AgAl (No. 12) was studied in HSEsol, where its DOS within ~0.2 eV of E_F equals 0.235 states/eV per atom.
Within SCAN+rVV10, the (100) surface of Y2Pt2In (P4/mbm) (7.7 Å film) (remark: doubtful) is found to have a DOS within ~0.2 eV of E_F of 0.639 states/eV per atom.